Calculated properties

We ran HSE06 on MoVSe$_2$Te$_2$ [P3m1, trigonal] (remark: doubtful: it includes the strain energy of another functional's geometry) and found that its formation enthalpy is -0.6 eV/atom.
When 211 MAX phase vanadium aluminum carbide (-1.5% (11$\bar{2}$0) biaxial strain) is calculated with PBEsol, the average DOS within approximately ±0.2 eV of the Fermi level is 0.536 states/eV per atom, the total energy per atom referenced to zero strain is 6.985 meV atom⁻¹ and the average of the two in-plane principal stresses (tension taken as positive) is -6.474 GPa.
When YLuPdZnO$_6$ [R3, rhombohedral] is calculated with WC, the average volume per atom is 12 Å^3/atom.
We ran HSE06 on KHBrI [Pm, monoclinic] and found that its calculated E$_g$^dir is 4.905 eV.
When Ti$_6$In$_2$O [P4/mmm, tetragonal] is calculated with PBEsol, the average DOS within approximately ±0.2 eV of the Fermi level is 1.211 states/eV per atom, the polycrystalline shear modulus in the Voigt-Reuss-Hill approximation is 38.86 GPa, the Young's modulus (Voigt–Reuss–Hill average) is 106.4 GPa, the single-crystal elastic constant C11 is 162.3 GPa, the single-crystal elastic constant C12 is 138.8 GPa and the single-crystal elastic constant C13 is 115.7 GPa.
When LiAu$_2$Si [Fm$\bar{3}$m, cubic] is calculated with r2SCAN (remark: doubtful), the resistivity ρ at 300 K is 36 μΩ cm.
When antiperovskite Sc3InN [Pm-3m] (-1.2% uniaxial strain along [110]) is calculated with r2SCAN, the average DOS within approximately ±0.2 eV of the Fermi level is 0.471 states/eV per atom, the total energy per atom referenced to zero strain is 1.721 meV atom⁻¹ and the applied uniaxial stress (σ > 0 for tension) is -2.650 GPa.
We ran B1WC on AlB3SbAs3 [Pm] and found that its calculated band gap is 1.3 eV.
Experimentally, Ta2AlC (P63/mmc) has a band gap of 0 eV (211 MAX phase, a metal, no gap). We ran r2SCAN on 211 MAX phase Ta$_2$AlC and found that its calculated band gap is 0.0 eV.
When MgHg2Te3 [Cmc21] is calculated with r2SCAN, the formation enthalpy is -0.5 eV/atom.
When Sr$_2$AlVO$_6$ [Fm$\bar{3}$m, cubic] is calculated with OFR2 (remark: doubtful), the direction-averaged hole mass m$_h$ (harmonic mean) is 1.081 m₀.
We ran PBEsol on In$_2$SbSe [P4/mmm, tetragonal] (remark: without LO-TO splitting) and found that its highest optical phonon frequency at Γ is 167 cm^-1.